Calculated properties

## triclinic C$_{25}$H$_{30}$Ag$_{2}$B$_{2}$F$_{8}$N$_{10}$O$_{2}$ in P1, triclinic
r2SCAN+rVV10 results
formation energy: -0.46 eV per atom

## BaSrCoF6 in P-31c
r2SCAN+U results
formation energy: -3.51 eV per atom

## tetragonal Cu$_{3}$Au$_{4}$Zn intermetallic in I4/mmm, tetragonal
r2SCAN results
formation energy: -0.10 eV per atom

## Y6IrCl10 in P-1
r2SCAN+rVV10 results
formation energy: -2.27 eV per atom